DFT results

At the r2SCAN meta-GGA level, the (110) Y₂MgFeC surface in #123 (MgFeC termination above 2 Y) shows a work function Φ of 3.41 eV.

At the HSE06 hybrid DFT level, the P self-interstitial (Pᵢ) in wurtzite indium monophosphide in #186 (remark: further charges may be stable) shows a (3+/+) charge transition level above the VBM of 0.08 eV, a (3+/+) charge transition level below the CBM of 1.40 eV, a (+/0) charge transition level above the VBM of 0.77 eV, a (+/0) charge transition level below the CBM of 0.70 eV, a (0/-) charge transition level above the VBM of 1.28 eV and a (0/-) charge transition level below the CBM of 0.20 eV.

At the r2SCAN meta-GGA level, the (001) AlRuO₄ surface in #14 (2 O termination above AlRu) shows a μ_loc (topmost Ru atoms) of 1.23 Bohr magnetons.

According to r2SCAN meta-GGA, the (110) weberite-type Gd₃NbO₇ surface in #20 (O termination above O, O and O, from the bulk band edges) has a CBM depth below vacuum of 3.50 eV.

According to r²SCAN with HSE06 band edges, F incorporated on the O sublattice (FO) in wolframite-type magnesium molybdate (4g site at (0.28, 0.39, 0.06), under growth conditions most favorable to the defect) (remark: further charges may be stable) has a formation energy (charge +1, Fermi level at VBM) of -2.65 eV and a formation energy (charge 0, Fermi level at VBM) of 0.27 eV.

According to r2SCAN meta-GGA, the (011) surface of CoP in Pnma (ending in P over Co) has a work function Φ of 5.23 eV.

At the r²SCAN with HSE06 band edges level, the Y self-interstitial (Yᵢ) in tetragonal yttrium orthoniobate in #88 (under the most favorable growth conditions for the defect) (remark: further charges may be stable) shows a formation energy (E_F = E_g/2) of 2.62 eV.

According to r²SCAN+rVV10 with HSE06 band edges, F on O's site in C10H14B2CdCl4N2O4 in P-1 (site 2i at 0.2 0.2 0.5, in equilibrium with the phases into which the crystal would decompose) (remark: further charges may be stable) has a formation energy (charge +1, Fermi level at VBM) of -1.06 eV.